Crystal, Symmetry, System, Functional, Density of electronic states g(E) within roughly 0.4 eV on either side of the Fermi level [states/eV per atom]
LaHfRh₂, P4/mmm, "neutral rhodium-site vacancy (VRh), 32-atom supercell", r²SCAN, 0.763